Computed values

formula	space group	case	observed	method	remark	result
monoclinic GaNbS$_{2}$Se$_{2}$	Pm	V$_\text{S}^{×}$ center (2-fold site), periodic cell with 24 atoms	-	RPBE	-	theoretical E$_{LUMO}$ − E$_{HOMO}$ 0.082 eV
hexagonal MoSeTe	P6$_{3}$mc	two-dimensional crystal, 2-layer slab	-	optB88-vdW	doubtful	valence band maximum below the vacuum level 4.41 eV
ZnSnAsP	Cc	(010) surface, 12.2 Å film	-	GGA-PBEsol	-	electron affinity (EA) 4.52 eV
monoclinic AlB$_{3}$N$_{4}$	Pm	-	-	GFN1-xTB (tight binding)	-	average volume per atom 8.0 A^3/atom
cubic Fe(001) surface	Fm$\bar{3}$m	film thickness 6.8 Å	Fe (Im-3m): work function 4.4 eV ((001) face, approximate value)	GGA-PBEsol	-	work function φ 4.92 eV
wurtzite CdO(11$\bar{2}$0) surface	P6$_{3}$mc	film thickness 5.5 Å	bulk CdO (Fm-3m): optical gap 2.5 eV (direct)	r2SCAN+rVV10	-	theoretical band gap 1.10 eV
Pd2GeSi	Pmn21	-	-	GGA-PBEsol	-	ΔE$_{f}$ -0.56 eV atom⁻¹
CoTi	-	(110) thin film, approximately 12 Å thick, with Pt on the outermost Ti sites	-	GGA-PBE	-	DOS within ~0.2 eV of E$_{F}$ 0.809 states/eV per atom; degree of spin polarisation around E$_{F}$ -48.16 %; largest on-site spin moment 1.326 Bohr magnetons
CuAl2-type Ta$_{2}$Ni(101) surface	-	film thickness 9.4 Å	-	LDA	-	work function φ 4.53 eV
tetragonal HfTiO$_{4}$(100) surface	I$\bar{4}$m2	film thickness 3.9 Å	-	HSEsol	-	valence band maximum below the vacuum level 8.38 eV
CdPbSTe	R3m	(11-20) surface, 4.2 Å film	-	MACE-MPA-0 (machine-learned potential)	-	surface formation energy 0.08 J m⁻²
trigonal MgCdSSe	P3m1	-	-	GGA-PBE	-	frequency of the highest optical mode at Γ in the computed cell 320.8 cm^-1
β-ZrSi(010) surface	Cmcm	film thickness 14.9 Å	-	GGA-PBEsol	-	work function φ 3.30 eV
triclinic B$_{2}$Si$_{13}$Sn$_{15}$	P1	intermediate pair	-	r²SCAN	-	shortest B–B distance 4.993 Å
GeSi3C3Sn	P3m1	neutral Ge-on-Si antisite (site 3 of 3), 32-atom cell	-	r²SCAN	-	DOS within ~0.4 eV of E$_{F}$ 0.089 states/eV per atom
low quartz (SiO$_{2}$)	-	-	band gap 9.0 eV (quartz, approximate)	GGA-PBEsol	-	theoretical band gap 5.70 eV